Simulation summary

monoclinic HfO2 (P21/c), In on Hf's site next to Sn on Hf's site, charge 0, spin 1/2, about C1 symmetry, nucleus: O with 2 Hf at 2.01 to 2.04 Å and 1 In at 2.20 Å, 2.8 Å from the atom with the most spin by r2SCAN on HSE06 geometries (remark: a lower, rearranged state exists) -> ¹⁷O C$_Q$ 0.54 MHz, spin-up minus spin-down electron count in the atom's Voronoi cell 0.045 electrons
reaction Hhfac* → hfac* + H* on Al/Cu-terminated θ-CuAl2(101), Hhfac: hexafluoroacetylacetone (enol), hfac: hexafluoroacetylacetonate by r2SCAN+rVV10//rev-vdW-DF2 (remark: not checked against measurements; the surface itself rearranges) -> energy change of the surface reaction, each species adsorbed on its own -0.60 eV
the aqueous oxidation of the Si-Si bond of SiH(OSiH3)(SiH3)-SiH3 (a cluster model of silicon's native oxide) by ClO⁻, 3 further explicit waters, etchant at 1 mol/L, a second alternative to the lowest path found, multistep oxidation by PBE0-D3(BJ)/SMD//B3LYP-D4 (remark: this method missed its lab check; only the oxidant's O transfer was searched, and its Cl transfer may be much faster) -> Gibbs energy of activation at 25 °C taken as the largest increase from the reactants or any preceding minimum 47.7 kJ/mol
a-Al$_2$O$_3$ on a-SiO$_2$, O atom (bonded to 3 Al at 1.74 to 1.85 Å; 4.5 Å from the defect's centre; 5.3 Å into the amorphous Al2O3 from the interface) at an O vacancy (charge 0; 3.7 Å into the amorphous Al2O3 from the interface) in a stack by PBEsol ΔSCF on HSE06 geometries (remark: atoms' shifts narrowly missed their lab check; one small model of the interface) -> O 1s core-level shift relative to the same atom in the defect-free structure -0.02 eV, contribution of initial-state effects to the oxygen 1s XPS shift compared with the same atom without the defect -0.03 eV, O 1s ΔBE, final-state part (with defect minus without, same atom) 0.01 eV
Ti(CH$_3$)Cl* dissociation to Ti(CH$_3$)* + Cl* on the (110) face of Al-terminated Al$_3$Ti carrying 5.7 Al(CH$_3$) per nm², slab area 1.4 × 10⁻¹⁴ cm² per cell by rev-vdW-DF2 (remark: this method missed its lab check on clean surfaces' barriers; an adsorbed state may be short-lived; the layer has a lower arrangement that the search missed; the barrier may be too high, as the path starts above the reactants' lowest state; the layer rearranges into a higher form than its reference, and a lower one may exist; the search may have missed a lower arrangement of the layer) -> transition-state energy relative to the separately adsorbed products 0.70 eV
In-Ga-Zn oxide (amorphous, 1:3:6 metal atomic ratio), O atom (bonded to 1 Ga and 2 Zn; 2.46 Å from the defect) at an O vacancy holding one H (charge -1; as H on metal; the missing O was bonded to 1 In, 1 Ga and 2 Zn; nearest metals Zn at 1.5 Å, Ga at 1.7 Å, Zn at 2.0 Å, In at 2.6 Å and Ga at 3.5 Å) by DFT (r2SCAN) (remark: not checked against measurements; a learned potential made the glass; metals trap two of the electrons, and in HSE06 such forms are almost never as stable as charge +1; without the cell's charged background, about 0.2 eV higher per unit of positive charge; with the core hole its sign may differ) -> O 1s binding energy shift without final-state effects, relative to the O average in the defect-free film 0.01 eV, initial-state O 1s core-level shift (CLS) from the same atom's binding energy in the pristine structure -0.33 eV
gallium nitride, substitutional Cd on the Ga site complexed with substitutional B on the Ga site (CdGa–BGa), charge -1, C1 symmetry, local vibrational mode: the 2nd highest of 7 by DFT (r2SCAN) (remark: may lie within the host's longitudinal optical band) -> ¹¹B→¹⁰B isotope shift of the harmonic frequency for the defect's B atom 10.1 cm⁻¹
CHCCHCCO/Rh(100) by rev-vdW-DF2 (remark: this method missed its lab check on binding energies) -> ΔG of adsorption at 200 °C and a pressure of 10 Pa, harmonic adsorbate model -4.33 eV, ΔG of adsorption at 300 °C and a pressure of 10 Pa, harmonic adsorbate model -4.00 eV, ΔG of adsorption at 400 °C and a pressure of 10 Pa, harmonic adsorbate model -3.68 eV
Zr_Si near the o-phase Hf$_{0.5}$Zr$_{0.5}$O$_2$(100)/amorphous SiO$_2$ heterointerface, 1.1 Å into the amorphous SiO2 from interface 1, at a site bonded to 4 O, Fermi level at the VBM of orthorhombic Hf0.5Zr0.5O2, against hcp Zr and Si by HISS (remark: one site in one model; a hybrid's energy for a metal is a doubtful reference; not checked against measurements) -> ΔE$_f$, charge state +2 -4.85 eV, ΔE$_f$, charge state +1 -2.44 eV, ΔE$_f$, charge state 0 -1.15 eV, ΔE$_f$, charge state -1 5.09 eV
the reaction N2H4* → 2 NH2* on Mo(321) precovered with 2.4 (Cp) per nm², 1.67 nm² cell by harmonic transition-state theory on rev-vdW-DF2 (remark: this method missed its lab check on clean surfaces' barriers; the layer rearranges into a lower form than its reference; the layer has a lower arrangement that the search missed) -> log10(k$_{rev}$/s⁻¹) at 300 °C, per site at unit coverages -18.4
carbon substituting for oxygen together with added hydrogen near the amorphous Al$_2$O$_3$/amorphous InGa$_3$Zn$_2$O$_8$ interface, distance from interface 1 into the amorphous InGa$_3$Zn$_2$O$_8$: 1.0 Å by hybrid DFT (HSE06) (remark: one site in one model; includes a wider rearrangement of the stack; the passivant doesn't stay bonded at the defect; an unsure charge correction; not checked against measurements) -> energy released on binding a free H atom, with the defect in charge state +3 both before and after 2.58 eV
MFM capacitor at V = 0 (film: Pca21 HfO$_2$ (001), both electrodes: Mo (110)), 8 cation planes thick, bcc Mo strained to fit the film, abrupt single-domain model, polarization counted from cubic fluorite, with 1/2 O added and 1/2 H added for each outermost cation at its top interface, polarized away from the top interface by PBEsol with a finer k-mesh on r2SCAN+rVV10 geometries (remark: the same calculation in HSE06 missed its lab check) -> φ$_{Bn}$ at the interface where P points from the electrode into the film 1.64 eV, electron barrier height for polarization directed toward the interface 2.10 eV, Schottky barrier for holes Φ$_{Bp}$ (P away from the contact) 2.75 eV, hole Schottky barrier height with polarization pointing toward the interface 2.30 eV